First-principles data

## Pb2KCsO3 [C2, #5]
DFT-PBEsol results
⟨ε∞⟩: 4.902
direction-averaged n(0): 2.214

## W2MoN3 [Cm, #8]
PBEsol+DMFT results
maximum long-time d-shell magnetic moment in the paramagnetic phase: 0.133 Bohr magnetons
largest instantaneous d-shell moment m_inst: 1.708 Bohr magnetons
quasiparticle mass enhancement 1/Z: 1.058

## Cd2Zn4SeS5 [P1], +3% uniaxial strain along [001], other dimensions held
DFT-HSE06 results
computed bandgap: 2.48 eV

## RuY2Si [Amm2, #38]
DFT-r2SCAN results
density of electronic states g(E) within roughly 0.2 eV on either side of the Fermi level: 0.543 states/eV per atom
mean magnitude of the group velocity on the Fermi surface: 3.464 10⁵ m/s
ħω_p (directional average): 2.994 eV
ρ × λ (directional average): 21.42 10⁻¹⁶ Ω m²

## lanthanum orthoantimonate [I4_1/a, #88]
SevenNet-l3i5 (machine-learned potential) results
bulk modulus B: 113 GPa

## BaAu2P4 [Fddd]
TM results
remark: doubtful: it includes the strain energy of another functional's geometry
ΔHf: -0.43 eV atom⁻¹

## Zn4MgS3Te2 [Imm2, #44], using the CdZn4S3Te2 cell parameters
DFT-HSE06 results
computed bandgap: 1.87 eV

## MgCd3S4 [C2/m]
DFT-r2SCAN results
mean S-site bond distance (CN = 6): 2.700 Å

## CsInO2 [R-3m]
DFT-r2SCAN results
remark: doubtful
directional harmonic mean hole mass ⟨1/mh*⟩⁻¹: 0.999 mₑ

## osmium tetroxide [I-42m, #121], at 2 gigapascals
DFT (LDA) results
computed minimum vertical band gap: 3.120 eV

## ZnK2RbCsP2 [R3m, #160]
DFT-PBEsol results
remark: doubtful
⟨ε∞⟩: 4.909
direction-averaged n(0): 2.216

## Si6CSn2Ge3 [C2, #5], -1.6% (001) biaxial strain
SevenNet-0 (machine-learned potential) results
minimum optical phonon frequency ω_min at the Γ point (imaginary modes negative): 65.93 1/cm